Calculated properties

formula  symmetry  case  functional  remark  result
ordered Hf₀.₅Zr₀.₅O₂  Pc  Sc–H defect pair (Sc_Hf–Hᵢ), polar orthorhombic phase, Hf and Zr in alternate (001) planes, charge 0  r2SCAN meta-GGA  such values missed their lab check  O 1s binding energy shift relative to defect-free bulk in the initial-state approximation (single atom 1.2 Å from the defect centre) 1.40 eV; O 1s binding energy shift relative to defect-free bulk in the initial-state approximation (single atom 1.8 Å from the defect centre) -0.14 eV; O 1s binding energy shift relative to defect-free bulk in the initial-state approximation (single atom 2.0 Å from the defect centre) -0.17 eV; initial-state contribution to the O 1s XPS binding-energy shift from the pristine crystal, averaged over 2 atoms 2.8 Å from the defect centre -0.14 eV; O 1s binding energy shift relative to defect-free bulk in the initial-state approximation (single atom 2.9 Å from the defect centre) -0.19 eV; O 1s binding energy shift relative to defect-free bulk in the initial-state approximation (single atom 3.0 Å from the defect centre) 0.11 eV
monoclinic hafnium oxide  P2₁/c  Lu–Li defect pair (Lu_Hf–Liᵢ), charge 0  r2SCAN meta-GGA  such values missed their lab check  initial-state O 1s core-level shift (CLS, binding-energy scale) from the perfect lattice for one atom in the shell 3.3 Å from the defect center, ranked 3rd of the shell's 3 site classes by decreasing value -0.22 eV; O 1s BE shift vs. defect-free bulk in the initial-state approximation (single atom 3.3 Å from the defect centre, 2nd highest in value of 3 environments at this distance) -0.08 eV; initial-state ΔEB(O 1s), defective minus perfect crystal, for a single atom 3.3 Å from the defect centre (highest signed value of 3 site types there) 0.18 eV; O 1s binding energy shift relative to defect-free bulk in the initial-state approximation (single atom 3.9 Å from the defect centre) 0.04 eV; O 1s binding energy shift relative to defect-free bulk in the initial-state approximation (single atom 4.8 Å from the defect centre) 0.18 eV; O 1s binding energy shift relative to defect-free bulk in the initial-state approximation (single atom 5.2 Å from the defect centre) 0.19 eV
monoclinic zirconia  P2₁/c  Si–vacancy defect pair (Si_Zr–V_O), charge 0, on the O site with 3 Zr at 2.05 to 2.16 Å  r2SCAN meta-GGA  such values missed their lab check  O 1s binding energy shift relative to defect-free bulk in the initial-state approximation (single atom 5.2 Å from the defect centre) 0.35 eV